LDA+U run on magnesium copper oxide MgCuO3 in R-3, neutral O vacancy defect, 40 atoms per supercell (remark: doubtful: the moment doesn't fit the electron count, so bands are partly filled on this k-mesh) finished: calculated HOMO-LUMO energy gap ΔE_HL = 0.000 eV